- Nd2Zn6Ge3 [P-62m]: r2SCAN Nd 5d PDOS per atom integrated over occupied states 2.6, occupied Nd 5d band center relative to the Fermi level -2.87 eV, Zn 3d PDOS per atom integrated over occupied states 10, occupied Zn 3d band center relative to the Fermi level -8.06 eV, Ge 4s PDOS per atom integrated over occupied states 1.5, occupied Ge 4s band center relative to the Fermi level -9.42 eV
- yttrium osmium boride (YOsB₄) [Pbam]: r2SCAN nearest-neighbour spacing d(B–B) 1.71 angstrom, shortest Os–B distance 2.25 angstrom, shortest Y–B distance 2.65 angstrom
- Sc₂PtAl₈ intermetallic [P4/mmm]: r2SCAN plasma frequency ωp 4.78 eV, rms band velocity at the Fermi level 7.01 ×10⁵ m/s, ρ0λ product 16.1 ×10⁻¹⁶ Ω m², min. plasma freq. 2.94 eV, largest principal value of ωp 5.47 eV, resistivity–mean free path product along the best axis 12.8 ×10⁻¹⁶ Ω m²
- ZrPd₂ intermetallic [I4/mmm]: r2SCAN L* 69, a* coordinate in CIELAB color space 1, yellowness (b*) -5, CIELAB chroma C* 5
- F₄FeSb [C2/m]: r2SCAN+U average partial charge on iron by Bader partitioning 1.60 e, average partial charge on antimony by Bader partitioning 1.51 e, average partial charge on fluorine by Bader partitioning -0.78 e
- indium aluminum fluoride (In₂AlF₅) [I4mm]: r2SCAN+rVV10 bulk modulus B 16 GPa
- RhZn₂Ga intermetallic [P2₁/m]: r2SCAN formation energy from the elements -0.38 eV atom⁻¹
- sodium copper bromide (NaCuBr₄) [P2₁/c]: r2SCAN+rVV10 atomic volume 26.7 Å^3/atom
- Eu2GeB2O8 [Pbcn]: r2SCAN unsigned quadrupole coupling constant (QCC) of B 0.513 MHz, highest nuclear quadrupole resonance frequency of boron 0.263 MHz
- Sc3Au4 [I4/mmm]: r2SCAN computed band gap 0.00 eV
- manganese nickel arsenide (MnNiAs₂) [Pmn2₁]: r2SCAN plasma frequency ωp 3.56 eV, rms band velocity at the Fermi level 4.20 ×10⁵ m/s, ρ0λ product 17.3 ×10⁻¹⁶ Ω m², min. plasma freq. 3.13 eV, largest principal value of ωp 4.11 eV, resistivity–mean free path product along the best axis 12.8 ×10⁻¹⁶ Ω m²
- C4H14MoN2S4 [P-1]: r2SCAN+rVV10 m*h (5° off [101̄]) 2.8 mₑ, m*h (17° off [101]) 8.9 mₑ, effective mass of holes at 5° to the ac-plane normal 28 mₑ
- Br₈CsH₂Pa [P1̄]: r2SCAN+rVV10 electron DOS effective mass 28 mₑ, electron effective density of states (Nc) at 300 K 3.7e+21 cm^-3, gap to the next-higher conduction band 0.22 eV, mh 4.2 mₑ, hole DOS mass mdh 6.9 mₑ, effective density of states for holes at T = 300 K 4.5e+20 cm^-3
- Ti₈MnCu₃ intermetallic [P4/mmm]: r2SCAN saturation magnetisation μ_0M_s 0.19 T, spin polarization at the Fermi level -27 %
- CsPtNpO6 [Imma]: r2SCAN ⟨V_Bader⟩(Cs) 37.0 Å3, ⟨V_Bader⟩(Pt) 12.0 Å3, ⟨V_Bader⟩(Np) 13.7 Å3, ⟨V_Bader⟩(O) 14.2 Å3
- BaAl₃ intermetallic [P6₃/mmc]: r2SCAN unsigned quadrupole coupling constant (QCC) of Al 1.65 MHz, highest nuclear quadrupole resonance frequency of aluminum 0.480 MHz
- Sc₅Zn intermetallic [C2/m]: r2SCAN atomic volume 23.0 Å^3/atom
- Cr₂CoRh intermetallic [Pmmm]: r2SCAN Cr 3d PDOS per atom integrated over occupied states 5.0, occupied Cr 3d band center relative to the Fermi level -2.03 eV, Co 3d PDOS per atom integrated over occupied states 7.7, occupied Co 3d band center relative to the Fermi level -2.51 eV, Rh 4d PDOS per atom integrated over occupied states 8.3, occupied Rh 4d band center relative to the Fermi level -2.87 eV
- strontium chromium vanadium oxide (Sr₃CrV₂O₉) [P3̄m1]: r2SCAN+U reflectance at 450 nm 22 %, reflectance at 550 nm 35 %, reflectance at 633 nm 22 %, reflectance at 650 nm 21 %
- LiCuMn2O6 [Cm]: HSE06 computed lowest direct bandgap 2.09 eV
- C₁₀H₁₂N₂O₆S₂ [P2₁/c]: r2SCAN+rVV10 energy above the convex hull 211 meV atom⁻¹, cohesive energy (E_coh) 4.73 eV atom⁻¹, volumetric mass density 1.84 g/cm^3
- C3H4N4 [P21/c]: r2SCAN+rVV10 effective mass mn* for electrons 5° away from [101̄] 3.0 mₑ, effective electron mass in the b direction 5.0 mₑ, effective mass mn* for electrons 17° away from [101] 9.8 mₑ
- BaSSe [Cccm]: r2SCAN+rVV10 elastic constant C44 14.7 GPa, elastic constant C55 31.4 GPa, elastic constant C66 11.9 GPa
- CaB2O(OH)6·2H2O [P-1]: r2SCAN+rVV10 average partial charge on calcium by Bader partitioning 1.66 e, average partial charge on hydrogen by Bader partitioning 0.63 e, average partial charge on boron by Bader partitioning 2.44 e, average partial charge on oxygen by Bader partitioning -1.42 e